DFT results

wurtzite gallium nitride [P6$_{3}$mc, #186], Fe-Ca pair ($\mathrm{Fe_{Ga}}$–$\mathrm{Ca_{Ga}}$), charge 0, spin 2, about Cs symmetry, nucleus: Ga with 4 N at 1.94 to 1.97 Å, 3.16 Å from the atom with the most spin, mean of 2 alike / HSE / ⁶⁹Ga quadrupole coupling constant: 7.57 MHz / quadrupole asymmetry parameter: 0.69 / integrated spin magnetization in the atom's Voronoi volume: 0.009 electrons / N$_{s}$↑ − N$_{s}$↓ in the atom's PAW sphere: 0.002 electrons / atomic p spin population ρ$_{p}$ (PAW sphere): 0.005 electrons / d-projected spin magnetization within the atom's PAW sphere: 0.003 electrons
beta-Ga2O3 [C2/m], C on O's site, charge -1, spin 1/2, on the O site with 3 Ga at a mean 1.87 Å, about Cs symmetry, nucleus: Ga with 4 O at 1.84 to 1.85 Å, 3.36 Å from the atom with the most spin, mean of 2 alike / PBEsol on HSE06 geometries (remark: the sign means little, as η is near 1) / ⁶⁹Ga quadrupole coupling constant: -12.2 MHz